First-principles data

Q: What does HISS give for the (110) surface of CsInBr3 (space group Fm-3m) (16.1 Å film)?
A: The EA is 4.00 eV.

Task: estimate the r²SCAN+D3(BJ) result for a free-standing 2D crystal of CrAgO3F (space group C2/m) (number of layers: 2).
Answer: EA 6.10 eV

Task: estimate the HSEsol result for a free-standing 2D crystal of ZrSe2Br2 (space group P-1) (number of layers: 2).
Answer: EA 4.25 eV

Task: estimate the r²SCAN+SOC result for Zn2SrF6 (010) (space group C2/m) (8.0 Å slab).
Answer: EA 2.46 eV